Computed values

When the reaction O-H* + GaCl3 → O-GaCl2* + HCl (first ligand exchange) on (101)-oriented alpha-cristobalite SiO2 with a silanol number of 4.9 OH/nm2 (all single silanols) (1.63 nm² cell) is calculated with r²SCAN+rVV10, the TS bond length of the new H-Cl bond is 1.50 Å, the TS bond length of the new Ga-O bond is 1.91 Å, the TS bond length of the scissile O-H bond is 1.26 Å, the TS bond length of the scissile Ga-Cl bond is 2.66 Å and the TS imaginary frequency (lower bound) is 400 1/cm. When the reaction O-H* + O-TaCl4* → (O)2TaCl3* + HCl (later ligand exchange; following O-H* + TaCl5 → O-TaCl4* + HCl; the grafted Ta is bonded to one O and one OH of the surface) on a-InGaZnO4 slab with a surface OH concentration of 6.9 per nm² (1.16 nm² cell) is calculated with r²SCAN+rVV10 (remark: one patch of a glass that a learned potential made), the TS bond length of the new H-Cl bond is 1.41 Å, the TS bond length of the scissile O-H bond is 1.42 Å, the TS bond length of the scissile Ta-Cl bond is 3.08 Å and the TS imaginary frequency (lower bound) is 271 1/cm.